DFT results

optB88-vdW run on rock salt lutetium monosulfide, Cl_S center, x_Cl = 6.25% (remark: doubtful: the k-mesh, or the interpolation on it, may be too coarse) finished: density of states within about 0.4 eV of the Fermi level = 0.430 states/eV per atom
DFT (PBEsol) run on silver(I) arsenate [P-43n], Al_As center, sublattice concentration 1/4 finished: density of states within about 0.4 eV of the Fermi level = 0.402 states/eV per atom